We ran HSE06 (relaxed in HSE06) + transition-state theory with r2SCAN prefactors on interstitial F in amorphous InGaZnO4 of low density (4.75 g/cm³) (mean over sites) (remark: a learned potential made the glass; not checked against measurements; a lower hop is often missed; one hop doesn't show how mobile it is; leaves out hops that are too fast for the theory, which lowers the mean) and found that its log₁₀ of the minimum-barrier F site-to-site hop rate (per s), charge -1, at 100 °C is 0.5, its log₁₀ of the minimum-barrier F site-to-site hop rate (per s), charge -1, at 250 °C is 4.0 and its log₁₀ of the minimum-barrier F site-to-site hop rate (per s), charge -1, at 400 °C is 6.0.